We ran TM on CsLi<sub>3</sub>Nb<sub>3</sub>S<sub>12</sub>Ta (space group R-3, rhombohedral) (remark: doubtful: it includes the strain energy of another functional's geometry) and found that its energy of mixing from CsLi3Ta4S12 and CsLi3Nb4S12 in the Im-3 structure is -0.136 meV/atom.
When CsLi<sub>3</sub>Nb<sub>2</sub>S<sub>12</sub>Ta<sub>2</sub> (space group C2/m, monoclinic) is calculated with TM (remark: doubtful: it includes the strain energy of another functional's geometry), the energy of mixing from CsLi3Ta4S12 and CsLi3Nb4S12 in the Im-3 structure is -0.274 meV/atom.